When Hf₂Co₂Pt₂ZnAl (space group P-4m2) is calculated with r2SCAN meta-GGA, the DOS at the Fermi level (SOC included) is 0.27 per eV per atom and the binding energy per atom relative to free atoms (SOC included) is 5.35 eV/atom.
When YbFe₂ (space group P6₃/mmc) is calculated with r2SCAN meta-GGA, the DOS at the Fermi level (SOC included) is 1.71 per eV per atom.
We ran r2SCAN meta-GGA on Pd₉Cu₂Bi (space group P4/mmm) and found that its DOS at the Fermi level (SOC included) is 0.83 per eV per atom.
When BaPt₂Zn₅ (space group Immm) is calculated with r2SCAN meta-GGA, the DOS at the Fermi level (SOC included) is 0.44 per eV per atom.
When Sr₁₁Ir₄O₂₄ (space group I4₁/a) is calculated with r2SCAN meta-GGA, the DOS at the Fermi level (SOC included) is 0.33 per eV per atom.
When Zr₆AlSn₂ (space group P-62m) is calculated with r2SCAN meta-GGA, the DOS at the Fermi level (SOC included) is 0.71 per eV per atom.
We ran r2SCAN meta-GGA on URuAl (space group P-62m) and found that its DOS at the Fermi level (SOC included) is 1.02 per eV per atom.
When La₁₄Co₃Au₆ (space group P3m1) is calculated with r2SCAN meta-GGA, the DOS at the Fermi level (SOC included) is 1.01 per eV per atom.
When AgTe5 (space group Cmcm) is calculated with r2SCAN+rVV10, the DOS at the Fermi level (SOC included) is 0.51 per eV per atom.
When Na2TlCaF8 (space group Pmmm) is calculated with r2SCAN meta-GGA, the DOS at the Fermi level (SOC included) is 0.34 per eV per atom.
When Rh4Ge3Sb (space group Pm) is calculated with r2SCAN meta-GGA, the DOS at the Fermi level (SOC included) is 0.30 per eV per atom.
When Zr₂AuZn (space group I4/mmm) is calculated with r2SCAN meta-GGA, the DOS at the Fermi level (SOC included) is 0.70 per eV per atom.
We ran r2SCAN meta-GGA on NiHf2S4 (space group C2/m) and found that its DOS at the Fermi level (SOC included) is 0.20 per eV per atom and its binding energy per atom relative to free atoms (SOC included) is 5.48 eV/atom.
We ran r2SCAN meta-GGA on HfTi₂Ni₃PdAs₄ (space group Pm) and found that its DOS at the Fermi level (SOC included) is 0.18 per eV per atom.
We ran r2SCAN meta-GGA on Nb2CoPt5 (space group Amm2) and found that its DOS at the Fermi level (SOC included) is 0.39 per eV per atom and its binding energy per atom relative to free atoms (SOC included) is 5.99 eV/atom.
When Mn₂Pt₃Al (space group Cmmm) is calculated with r2SCAN meta-GGA, the DOS at the Fermi level (SOC included) is 0.21 per eV per atom and the binding energy per atom relative to free atoms (SOC included) is 5.09 eV/atom.
When CaPd₆Pt₆ (space group Immm) is calculated with r2SCAN meta-GGA, the DOS at the Fermi level (SOC included) is 1.01 per eV per atom.
We ran r2SCAN meta-GGA on La₂RhAu₃ (space group Pmm2) and found that its DOS at the Fermi level (SOC included) is 0.55 per eV per atom.
We ran r2SCAN meta-GGA on Ti8VSb2 (space group Immm) and found that its DOS at the Fermi level (SOC included) is 0.71 per eV per atom.
When MgPt (space group P4/mmm) is calculated with r2SCAN meta-GGA, the DOS at the Fermi level (SOC included) is 0.30 per eV per atom and the binding energy per atom relative to free atoms (SOC included) is 4.28 eV/atom.
When Zr₁₂AlSn₃ (space group P4/mmm) is calculated with r2SCAN meta-GGA, the DOS at the Fermi level (SOC included) is 0.84 per eV per atom.
When Au₃Zn₁₃ (space group Amm2) is calculated with r2SCAN meta-GGA, the DOS at the Fermi level (SOC included) is 0.32 per eV per atom.
We ran r2SCAN+rVV10 on Rb₃Pa₂USe₆ (space group C2/m) and found that its DOS at the Fermi level (SOC included) is 0.67 per eV per atom.
When Zr₇Co₂Pt₂ (space group Imm2) is calculated with r2SCAN meta-GGA, the DOS at the Fermi level (SOC included) is 0.97 per eV per atom and the binding energy per atom relative to free atoms (SOC included) is 5.80 eV/atom.